First-principles data

Formula	Symmetry	System	Theory	Remark	Result
beta-Ta3Ge	-	(110) slab	PET-MAD, on structures that it relaxed and DFT didn't	on (110), next to Ta	barrier to splitting adsorbed H2 by a learned potential, which relaxed the structures 0.07 eV; transition-state energy for splitting H2 by a learned potential, which relaxed the structures -0.34 eV; energy of H2's fragments side by side by a learned potential, which relaxed the structures -1.74 eV
TaW3B4	Pmm2	(111) surface	PET-MAD, on structures that it relaxed and DFT didn't	on the WB side of (111), next to W	barrier to splitting adsorbed H2 by a learned potential, which relaxed the structures 0.23 eV; transition-state energy for splitting H2 by a learned potential, which relaxed the structures -0.48 eV